Computed values

aqueous [WO2F3(H2O)]⁻/[WOF3(OH)2]²⁻ couple
functional: r2SCAN-D4/SMD//B3LYP-D4 with 12 explicit outer waters
remark: the method's mean absolute error on like measurements is 0.30 V
standard potential E° vs. SHE: -1.30 V

monoclinic ZrO2 (P21/c), C on O's site next to Si on Zr's site, charge -1, spin 1/2, on the O site with 4 Zr at a mean 2.21 Å, about C1 symmetry, nucleus: O with 3 Zr at 2.03 to 2.13 Å, 2.71 Å from the atom with the most spin
functional: DFT-HSE06
remark: this charge is never the stable one
¹⁷O principal hyperfine coupling constant (smallest in magnitude): -4.52 MHz
oxygen-17 hyperfine interaction tensor eigenvalue with the middle absolute value: -4.93 MHz
¹⁷O HFC principal value Aii (greatest in magnitude): -11.7 MHz
core correction A1c to the ¹⁷O Fermi-contact hyperfine coupling: 1.58 MHz